Calculations on a C atom (bonded to O and 2 C) of intact adsorbed hexafluoroacetylacetone (enol) on hydroxylated (001) surface of monoclinic HfO2 with 7.6 bridging OH groups per nm² (adsorbate coverage of 0.95 per nm²) with HSE06 ΔSCF on r2SCAN+rVV10 geometries (remark: not checked against measurements; at best metastable, as a reacted form is lower) yield a C 1s BE shift from the C site in an isolated Hhfac molecule coordinated to O and 2 C (adjacent non-hydrogen atoms at 1.31, 1.36 and 1.52 Å) of -2.50 eV. With PBEsol ΔSCF on r2SCAN geometries, we obtain for vanadium substituting for silicon neighboring beryllium substituting for silicon in 4H-SiC [P6_3mc] (4H polytype, charge -1, on the Si site with 4 C at 1.88 to 1.89 Å and the Si site with 4 C at 1.89 to 1.90 Å, atom: C with 1 V at 1.83 Å, 2 Si at 1.85 to 1.86 Å and 1 Be at 2.05 Å, 1.8 Å from the defect) (remark: such values missed their lab check) a C 1s binding energy shift with respect to the corresponding site in the pristine bulk of -0.88 eV and a C 1s binding energy minus its site-averaged value in the defect-free lattice of -0.90 eV. Calculations on a C atom (in C9H24N3O3Zr; bonded to 3 H and N; one of 3 alike) of the adsorbed product of the step O-Zr(NEtMe)3* + O3 → O-Zr(NEtMe)2(NMeCHMe-OOOH)* (earlier: Zr(NEtMe)4 binds at O-H and loses NEtMe as HNEtMe) on α-cristobalite SiO2(101) with 4.9 single silanols per nm² (coverage 0.61 per nm²) with PBEsol ΔSCF on r2SCAN+rVV10 geometries (remark: not checked against measurements; the product may have lower forms) yield a C 1s CLS relative to gas-phase Zr(NEtMe)4 reference (C bonded to 3 H and N, mean over 4 atoms) of -0.08 eV.